{"compound": "Ti6PdSn", "space_group": "P3, no. 143", "method": "PET-OMat-S (machine-learned potential)", "bulk modulus [GPa]": 121}
{"compound": "ZrCd3", "space_group": "Pm-3m", "method": "r²SCAN", "bulk modulus [GPa]": 86}
{"compound": "ordered YZrSe1.5S1.5", "space_group": "Pm, no. 6", "method": "r²SCAN", "bulk modulus [GPa]": 39}
{"compound": "ordered Mg0.2Cd0.8Se0.2Te0.8", "space_group": "R3m, no. 160", "method": "PET-OMat-S+D3(BJ) (machine-learned potential)", "bulk modulus [GPa]": 41}
{"compound": "ScInSn", "space_group": "Cmcm, no. 63", "method": "PET-MAD-S 1.6 (machine-learned potential)", "bulk modulus [GPa]": 59}
{"compound": "Mo4CoRh", "space_group": "F-43m", "system": "on the lattice of Cr4CoRh", "method": "SevenNet-l3i5 (machine-learned potential)", "bulk modulus [GPa]": 846}
{"compound": "La4Zn2In", "space_group": "R-3m, no. 166", "method": "PBEsol", "bulk modulus [GPa]": 41}
{"compound": "MoPtSe2Te2", "space_group": "P-3m1, no. 164", "method": "rVV10", "bulk modulus [GPa]": 41}